According to DFT (r2SCAN), CaIrIn3Ga (space group Pmma) has an absorptive part of the interband relative permittivity at 3 eV of 15 and an absorptive part of the interband relative permittivity at 5 eV of 7.2.

According to DFT (r2SCAN), orthorhombic LuCuGa2 (space group Cmcm) has an absorptive part of the interband relative permittivity at 3 eV of 15 and an absorptive part of the interband relative permittivity at 5 eV of 9.2.